Computed values

Crystal & Space group & Case & measured & Theory & Remark & Theoretical energy gap [eV] \\
\hline
trigonal Hf$_{3}$S$_{3}$Se$_{2}$Te & P3m1 & biaxially strained by +0.75% in the (0001) plane & - & MS0 & - & 0.00 \\
tetragonal Ca$_{3}$Ga$_{2}$O$_{6}$ & I4/mmm & at 6 GPa & - & DD-r2SCANH & - & 4.83 \\
orthorhombic ordered MnS$_{0.5}$Te$_{0.5}$ & Pmn2$_{1}$ & at 1.5 GPa & - & optB88-vdW & - & 0.00 \\
tetragonal ordered TiRhAs$_{0.5}$P$_{0.5}$ & P$\bar{4}$m2 & - & - & optB88-vdW & - & 0.88 \\
Ti2Mo2CN & Imm2 & - & - & SG4 & - & 0.00 \\
monoclinic ordered AlSiAs$_{0.25}$P$_{0.75}$ & Cm & - & - & GW (G0W0@r2SCAN) & - & 1.74 \\
trigonal In$_{4}$Al$_{2}$As$_{3}$P$_{3}$ & P3m1 & - & - & vdW-DF3-opt2 & - & 0.45 \\
trigonal ordered ZnS$_{0.5}$Te$_{0.5}$ & P3m1 & biaxially strained by -2.4% in the (11$\bar{2}$0) plane & unstrained ZnS0.5Te0.5 (alloy): band gap = 2.36 eV & GGA-PBEsol & - & 0.19 \\
orthorhombic Cd$_{3}$Se$_{2}$Te & Pmm2 & in the Hg$_{3}$Se$_{2}$Te lattice & - & GGA-PBEsol & - & 0.28 \\
cubic Li$_{3}$In & Fm$\bar{3}$m & at 3 GPa & - & HSEsol & - & 0.00 \\
rhombohedral B$_{6}$AlP$_{5}$As$_{2}$ & R3m & - & - & HSE12 & - & 0.00 \\
tetragonal MgZr$_{2}$Pd$_{3}$ & P4/mmm & - & - & HISS & - & 0.00 \\
YSc2Pd3 & P4/mmm & - & - & HSE & - & 0.00 \\
ZrSnS2Se2 & Pm & - & - & B1WC & doubtful: the step to a band edge, which was taken from another method's bands, may not hold here & 0.42 \\
orthorhombic ordered PbGe$_{0.25}$Sn$_{0.75}$ & Amm2 & biaxially strained by -2.4% in the (010) plane & - & r²SCAN & - & 0.00 \\
AlTe & Fm-3m & on the lattice of GaTe & - & AM05 & - & 0.00 \\
trigonal In$_{5}$AlP$_{4}$Sb$_{2}$ & P3m1 & - & - & r2SCAN+D4 & - & 0.00 \\
Cs2Sn2Cl5I & Amm2 & +1% biaxial strain in the (001) plane & - & HSE & - & 2.03 \\
Ba3As2P4N8O6 & P-1 & - & - & rev-vdW-DF2 & - & 3.22 \\
rhombohedral ordered In$_{0.6}$Ga$_{0.4}$As$_{0.8}$Sb$_{0.2}$ & R3m & at 1.5 GPa & - & GGA-PBEsol & - & 0.00 \\
cubic ZrAgPdAl & F$\bar{4}$3m & - & - & HSE & - & 0.00 \\
orthorhombic LuO$_{3}$ & Cmcm & biaxially strained by +1% in the (001) plane & - & HSE & - & 0.00 \\
tetragonal TiPd$_{6}$In & P4/mmm & - & - & HSE & - & 0.00 \\
HfTiS4 & P-3m1 & +3.6% biaxial strain in the (0001) plane, other dimensions held & - & r2SCAN0 & - & 2.04 \\